Formula	Space group	System	Theory	Optical transition energy (median) [eV]	Energy difference ΔE with respect to the unstrained lattice [meV atom⁻¹]	Average of the two in-plane principal stresses (tension taken as positive) [GPa]
AgAlO2	P63/mmc, hexagonal	(11-20) in-plane biaxial strain of +1.2%	TPSS	4.676	3.841	4.747